| Compound | Space group | Functional | Remark | net spin moment [μB/atom] |
|---|---|---|---|---|
| HfOTi$_2$ | Cmmm | DFT (PBEsol) | - | 0.00 |
| BrCsGeI$_2$ | Cm | r2SCAN+rVV10 | - | 0.00 |
| B2 TmMg | Pm-3m | r2SCAN meta-GGA | 4f moments left out | 0.00 |
| Ge$_2$Hf$_3$ | P4/mbm | r2SCAN meta-GGA | - | 0.00 |